First-principles data

[r²SCAN] rhombohedral YOF (R-3m), Na on Y's site (remark: this charge state isn't settled): distance from the Na atom to its nearest neighbour, F (charge +2) = 2.09 Å, displacement of the Na atom from the lattice site (charge +2) = 0.62 Å, distance from the Na atom to its nearest neighbour, F (charge +1) = 2.16 Å, displacement of the Na atom from the lattice site (charge +1) = 0.49 Å